Formula & Space group & Functional & Result \\
\hline
LaIr$_{3}$Si$_{2}$ & Imma & r²SCAN & ħω_p (intraband, unscreened) 3.38 eV; minimum principal-axis bare plasma energy ħω_p,min 2.44 eV; lowest volume plasmon energy E$_{p}$ 16.56 eV; total solar absorptance of an opaque surface 48 %; T$_{vis}$ of a 10 nm film 23 %; width of the energy range where the principal components of Re ε differ in sign 0.21 eV \\
Ca4PtCu & C2/c & r²SCAN & reflectance at a wavelength of 450 nm 49 %; reflectance at a wavelength of 550 nm 69 %; reflectance at a wavelength of 633 nm 71 %; reflectance at a wavelength of 650 nm 71 % \\